crystal; case; functional; remark; result
the reaction Ir(C2H4)2(acac)* → Ir(C2H4)2* + acac* on Ir(211) precovered with 7.7 NH per nm²; 1.82 nm² cell, acac: acetylacetonate; RPBE//rev-vdW-DF2; "the barrier may be far too high, as the path may not begin at the reactant's lowest pose; DFT didn't follow the whole path; the reactant is unbound in this method, so this means little"; activation barrier from the adsorbed reactant 2.31 eV
dissociation of adsorbed CH3NCH into CH3NC* and H* on Si-terminated Mo5Si3(110); -; rev-vdW-DF2; "the barrier may be too low, as DFT didn't follow the whole path; a much lower path may exist"; "C-H distance in the transition state (breaking bond) 1.72 Å; magnitude of the transition state's imaginary frequency (rigid slab) 229 cm-1; net Bader charge on the adsorbate in the transition state -0.49 e; zero-point correction to the forward barrier -0.18 eV"
amorphous In-Ga-Zn oxide (In:Ga:Zn = 2:1:3); "Zn atom (with a share of the trapped electrons; neighbours O at 1.98, 2.02 and 2.11 Å; nearest metal In at 2.62 Å; 1.27 Å from the defect) at an O vacancy (charge 0; the missing O was bonded to 2 In and 1 Zn; nearest metals Zn at 1.3 Å, In at 2.1 Å, In at 2.2 Å, Ga at 2.9 Å and Ga at 3.0 Å)"; HSE06 ΔSCF on r2SCAN geometries; "not checked against measurements; a learned potential made the glass"; core-level Zn 2p binding-energy shift (relative to its element's mean in the defect-free film) 0.09 eV
monoclinic HfO2; complex formed by Ta at the Hf position and the N interstitial, charge +1, spin 1/2, about C1 symmetry, nucleus: Hf with 6 O at 2.03 to 2.24 Å and 1 N at 2.20 Å, 2.2 Å from the atom with the most spin; DFT-HSE06; "hardly checked against measurements for such a metal; this charge is never the stable one; the isotropic part lacks core polarization"; "isotropic ¹⁷⁷Hf hyperfine coupling a 6.68 MHz; axial ¹⁷⁷Hf hyperfine coupling b (A∥ = a + 2b) 1.37 MHz"
the reaction CO* → C* + O* on Si-terminated NiSi2(111) precovered with 15.6 Si per nm²; 1.15 nm² cell; rev-vdW-DF2; "this method missed its lab check on clean surfaces' barriers; the barrier may be too high, as the path starts above the reactants' lowest state; the surface itself rearranges; it binds differently on the clean surface"; energy of the transition state less that on the clean surface, both relative to the gas -0.54 eV
non-crystalline In-Ga oxide of metal composition In:Ga = 3:1; "In atom (bonded to 7 O; 3.30 Å from the defect) at interstitial H (charge -1; as H on metal; nearest metals In at 1.7 Å, In at 2.0 Å, In at 3.0 Å, In at 3.3 Å and In at 3.4 Å)"; LAK on r2SCAN geometries; "such values missed their lab check, which had only other elements; a learned potential made the glass; usually not the lowest form at this charge"; quadrupole coupling C_Q of ¹¹⁵In -172 MHz
amorphous In2O3; O atom (bonded to 3 In at 2.04 to 2.18 Å), undefected host, quenched structure no. 7; r2SCAN with semicore states; "such values missed their lab check; a learned potential made the glass"; quadrupole coupling C_Q of ¹⁷O 4.31 MHz
perovskite SrZrO3 supercell of 8 formula units with 1 O replaced by N and another 1 by F; stress-free P1 cell, most stable ordering found, pseudocubic frame with a ≤ b ≤ c, single-domain state at 0 K, strain held fixed; DFT-PBEsol; "the same calculation in r2SCAN+rVV10 missed its lab check; the cell is polar, so this may be a frozen ferroelectric's response"; "mean static permittivity 35.6; static permittivity along a 36.5; static permittivity along b 34.1; static permittivity along c 36.1"
w-AlN; Mo at the Al position, M_tot = 0 μ_B at q = +3, M_tot = 1 μ_B at q = +2; DFT-r2SCAN; such barriers missed their lab check, and real ones can be far lower; "classical capture barrier from the configuration-coordinate curves (hole capture at charge +2) 0.00 eV; Marcus capture barrier (hole capture at charge +2) 0.00 eV"
HfO2/SiO2 on s-Si0.75Ge0.25(001) (pseudomorphic to Si); "added F atom (bonded to 1 Si at 1.68 Å; 1.1 Å into the amorphous SiO2 from the Si0.75Ge0.25/SiO2 interface at the channel's upper face) at an O vacancy with added F (charge -1; 0.6 Å into the amorphous SiO2 from the Si0.75Ge0.25/SiO2 interface at the channel's upper face) in a stack"; r2SCAN ΔSCF on HSE06 geometries; "atoms' shifts narrowly missed their lab check; one small model of the interface; the alloy is an ordered stand-in"; core-level F 1s binding energy (from the valence band maximum of Si0.75Ge0.25, calibrated to one measured line) 684.07 eV
the reaction SiH2I2* → SiHI2* + H* on Ni-terminated δ-Ni2Si(100) (axes b < a < c) precovered with 5.7 CO per nm²; 1.05 nm² cell; harmonic transition-state theory on RPBE//rev-vdW-DF2; "the layer rearranges into a higher form than its reference, and a lower one may exist; it may split as it lands; no saddle was found on the path"; "log10 of the forward rate constant in s⁻¹ (200 °C) 12.9; log10 of the forward rate constant in s⁻¹ (300 °C) 13.0; log10 of the forward rate constant in s⁻¹ (400 °C) 13.1"
polar orthorhombic (Pca21) Hf0.75Zr0.25O2 with Y on 12.5% of the cation sites and compensating vacancies on 3.12% of the O sites; stress-free, one quasi-random Hf21Zr7Y4O62 cell, uniform polarization reversal with oxygen crossing the cation planes, through Pbcm; r2SCAN+rVV10; "this method missed its lab check; real films switch at far lower fields"; "intrinsic coercive field from the path's steepest slope (forward) 22.1 MV/cm; intrinsic coercive field from the path's steepest slope (backward) 29.9 MV/cm"